Calculated properties

O at N's lattice site in an m-HfO2(001) stack between TiN(111) electrodes, interface 1, 0.8 Å from the electrode's outer plane, site bound to 6 Ti, 6.3×10¹³ /cm² / LAK (remark: one site in one model; the defect moves or rebonds away from this site) / atoms-in-molecules (AIM) net charge on the oxygen atom -1.38 e